Calculated properties

We ran rVV10 on a sheet of Zr4S7Se (space group Cm) (1 layer) and found that its cleaving energy is 0.38 J/m^2.

We ran HSE on NiPtHf2Si2 (space group R3m, #160) and found that its B_0 is 168 GPa.

We ran HSE on Ba18K18Sb17Te (space group R3m, #160) (remark: doubtful: the k-mesh, or the interpolation on it, may be too coarse) and found that its theoretical largest energy gap near the Fermi level is 1.115 eV.

When ordered PdPtNi2Si0.5Ge1.5 (space group Pm, #6) is calculated with MACE-MPA-0 (machine-learned potential), the B_0 is 162 GPa.